{"compound": "monoclinic Co3Au7", "space_group": "No. 12", "method": "MACE-MPA-0 (machine-learned potential)", "enthalpy of formation [eV per atom]": 0.2}
{"compound": "Ce2MnRuSi2", "space_group": "P-4m2", "method": "r²SCAN", "enthalpy of formation [eV per atom]": -0.6}